Calculated properties

Formula & Case & Theory & Remark & Result \\
\hline
a-InGaZnO$_4$ (cooling rate 3 K/ps) & O atom (neighbours Ga at 1.79 Å (which has 4 O), Zn at 1.90 Å (4 O), In at 2.15 Å (6 O)), no defects, quench #5, broadening = 1 eV, energy calibrated to expt. ZnO peak & r2SCAN with a full core hole & not checked against measurements; a learned potential made the glass & σ$_{peak}$ (O K-edge absorption, 1st of 2 peaks) 1.17 Mb; O K-edge XANES peak height (absolute cross section, 2nd of 2 peaks) 0.95 Mb \\
amorphous indium gallium zinc oxide with an atomic ratio of In:Ga:Zn = 1:4:1 & O atom (neighbours Ga at 1.79 Å (which has 4 O), Ga at 1.95 Å (5 O), Zn at 1.97 Å (4 O)), no defects, quench #6, broadening = 1 eV, energy calibrated to expt. ZnO peak & LAK with a full core hole on r2SCAN geometries & not checked against measurements; a learned potential made the glass & σ$_{peak}$ (O K-edge absorption, 1st of 5 peaks) 0.95 Mb; O K-edge XANES peak height (absolute cross section, 2nd of 5 peaks) 0.89 Mb; O K-edge XANES peak cross-section (peak 3 of 5) 0.70 Mb; oxygen K-edge X-ray absorption cross section at peak 4 of 5 0.69 Mb; oxygen K-edge X-ray absorption cross section at peak 5 of 5 0.64 Mb \\
amorphous In-Zn oxide (In:Zn = 2:1) & O atom (neighbours Zn at 1.95 Å (which has 4 O), Zn at 2.02 Å (5 O), In at 2.18 Å (5 O), In at 2.44 Å (6 O)), defect-free, quenched sample 8, 1 eV broadening, energy scale calibrated to ZnO's measured peak & r2SCAN with half a core hole & not checked against measurements; a learned potential made the glass & σ$_{peak}$ (O K-edge absorption, 1st of 2 peaks) 1.21 Mb; O K-edge XANES peak height (absolute cross section, 2nd of 2 peaks) 0.77 Mb \\
amorphous In-Ga-O with In:Ga = 1:5 & O atom (of a hydroxyl; neighbours Ga at 1.96 Å (which has 5 O), In at 2.15 Å (6 O); H at 0.995 Å; 1.0 Å from the defect) at interstitial H (charge +1; as a hydroxyl; nearest metals Ga at 2.4 Å, Ga at 2.5 Å, In at 2.5 Å, Ga at 2.8 Å and Ga at 2.9 Å), convolved with a 1 eV broadening function, energies calibrated on the observed peak of ZnO & r2SCAN with half a core hole & not checked against measurements; a learned potential made the glass & σ$_{peak}$ (O K-edge absorption, 1st of 2 peaks) 0.94 Mb; O K-edge XANES peak height (absolute cross section, 2nd of 2 peaks) 1.44 Mb \\
non-crystalline In$_2$O$_3$ & O atom (neighbours In at 2.15 Å (which has 5 O), In at 2.16 Å (6 O), In at 2.18 Å (6 O), In at 2.42 Å (5 O); 2.75 Å from the defect) at an O vacancy (charge 0; the missing O was bonded to 4 In; nearest metals In at 1.8 Å, In at 1.9 Å, In at 2.2 Å, In at 2.9 Å and In at 3.5 Å), convolved with a 1 eV broadening function, energies calibrated on the observed peak of ZnO & LAK with a full core hole on r2SCAN geometries & not checked against measurements; a learned potential made the glass; it may ionize in a larger cell & σ$_{peak}$ (O K-edge absorption, 1st of 4 peaks) 0.96 Mb; O K-edge XANES peak height (absolute cross section, 2nd of 4 peaks) 0.55 Mb; O K-edge XANES peak cross-section (peak 3 of 4) 0.82 Mb; oxygen K-edge X-ray absorption cross section at peak 4 of 4 0.34 Mb \\
amorphous In-Zn-O with In:Zn = 1:2 & O atom (neighbours Zn at 1.92 Å (which has 3 O), Zn at 1.93 Å (4 O), Zn at 1.97 Å (4 O), Zn at 2.13 Å (5 O); 3.31 Å from the defect) at an O vacancy (charge +2; the missing O was bonded to 1 In and 3 Zn; nearest metals Zn at 2.3 Å, In at 2.4 Å, Zn at 2.8 Å, Zn at 2.9 Å and Zn at 3.0 Å), convolved with a 1 eV broadening function, energies calibrated on the observed peak of ZnO & r2SCAN with half a core hole & not checked against measurements; a learned potential made the glass & σ$_{peak}$ (O K-edge absorption, 1st of 2 peaks) 1.05 Mb; O K-edge XANES peak height (absolute cross section, 2nd of 2 peaks) 0.98 Mb \\
amorphous Ga-Zn-O with Ga:Zn = 1:1 & O atom (neighbours Ga at 1.84 Å (which has 4 O), Ga at 1.86 Å (4 O), Ga at 1.94 Å (3 O); 3.18 Å from the defect) at an O vacancy (charge 0; the missing O was bonded to 2 Ga and 1 Zn; nearest metals Zn at 1.6 Å, Ga at 1.6 Å, Ga at 2.7 Å, Zn at 3.7 Å and Ga at 3.7 Å), convolved with a 1 eV broadening function, energies calibrated on the observed peak of ZnO & LAK with a full core hole on r2SCAN geometries & not checked against measurements; a learned potential made the glass & σ$_{peak}$ (O K-edge absorption, 1st of 3 peaks) 1.00 Mb; O K-edge XANES peak height (absolute cross section, 2nd of 3 peaks) 1.03 Mb; O K-edge XANES peak cross-section (peak 3 of 3) 0.42 Mb \\
amorphous In-Ga-O with In:Ga = 2:1 & O atom (neighbours In at 2.11 Å (which has 6 O), In at 2.13 Å (5 O), In at 2.23 Å (5 O), In at 2.25 Å (6 O)), no defects, quench #5, broadening = 1 eV, energy calibrated to expt. ZnO peak & LAK with a full core hole on r2SCAN geometries & not checked against measurements; a learned potential made the glass & σ$_{peak}$ (O K-edge absorption, 1st of 2 peaks) 1.08 Mb; O K-edge XANES peak height (absolute cross section, 2nd of 2 peaks) 0.70 Mb \\
amorphous Ga-Zn-O with Ga:Zn = 5:1 & O atom (neighbours Ga at 1.83 Å (which has 4 O), Ga at 1.88 Å (5 O), Zn at 2.04 Å (5 O), Ga at 2.13 Å (5 O)), no defects, quench #6, broadening = 1 eV, energy calibrated to expt. ZnO peak & r2SCAN with a full core hole & not checked against measurements; a learned potential made the glass & σ$_{peak}$ (O K-edge absorption, 1st of 2 peaks) 1.34 Mb; O K-edge XANES peak height (absolute cross section, 2nd of 2 peaks) 0.82 Mb \\
amorphous indium gallium zinc oxide with an atomic ratio of In:Ga:Zn = 2:1:1 & O atom (neighbours Ga at 1.88 Å (which has 5 O), Zn at 2.08 Å (4 O), Zn at 2.10 Å (5 O), In at 2.15 Å (5 O)), no defects, quench #7, broadening = 1 eV, energy calibrated to expt. ZnO peak & r2SCAN with half a core hole & not checked against measurements; a learned potential made the glass & σ$_{peak}$ (O K-edge absorption, 1st of 3 peaks) 1.04 Mb; O K-edge XANES peak height (absolute cross section, 2nd of 3 peaks) 0.94 Mb; O K-edge XANES peak cross-section (peak 3 of 3) 0.66 Mb \\